With rev-vdW-DF2, we obtain for C migration in bulk Rh (remark: the same calculation in r2SCAN missed its lab check) an activation enthalpy of diffusion, including any defect formation enthalpy of 1.65 eV.
Calculations on B transport along the symmetric Σ13 (431)[1̄11] tilt grain boundary in bcc Mo with RPBE (remark: the same calculation in r2SCAN missed its lab check) yield an Arrhenius activation energy for diffusion along [1̄11], including any point-defect formation term of 0.80 eV, an Arrhenius activation energy for diffusion along [25̄7], including any point-defect formation term of 2.47 eV, a minimum activation energy over directions, referenced to bulk diffusion of -0.40 eV and a lowest grain-boundary diffusion activation energy relative to bulk, including the segregation energy of -2.75 eV.
With GGA-PBEsol, we obtain for Hf diffusion in fcc Cu (bulk) (remark: the same calculation in r2SCAN missed its lab check) an activation enthalpy of diffusion, including any defect formation enthalpy of 1.75 eV.